Computed values

tetragonal Al₂Pt₂Y [No. 129]
functional: r2SCAN
per-atom electron population of the occupied Y(4d) states: 1.9
band center ε_4d − EF of occupied Y states: -2.65 eV
per-atom electron population of the occupied Pt(5d) states: 9.0
band center ε_5d − EF of occupied Pt states: -4.07 eV
per-atom electron population of the occupied Al(3p) states: 2.2
band center ε_3p − EF of occupied Al states: -3.54 eV

LiRh [P-6m2]
functional: r2SCAN
per-atom electron population of the occupied Rh(4d) states: 8.4
band center ε_4d − EF of occupied Rh states: -2.31 eV

cubic PdTi₆Zn [No. 200]
functional: r2SCAN
per-atom electron population of the occupied Ti(3d) states: 3.0
band center ε_3d − EF of occupied Ti states: -1.23 eV
per-atom electron population of the occupied Pd(4d) states: 9.1
band center ε_4d − EF of occupied Pd states: -3.91 eV
per-atom electron population of the occupied Zn(3d) states: 9.9
band center ε_3d − EF of occupied Zn states: -7.16 eV

monoclinic AuGa₄Pt₂ [No. 12]
functional: r2SCAN
per-atom electron population of the occupied Pt(5d) states: 8.9
band center ε_5d − EF of occupied Pt states: -3.92 eV
per-atom electron population of the occupied Au(5d) states: 9.5
band center ε_5d − EF of occupied Au states: -5.11 eV
per-atom electron population of the occupied Ga(4s) states: 1.2
band center ε_4s − EF of occupied Ga states: -6.62 eV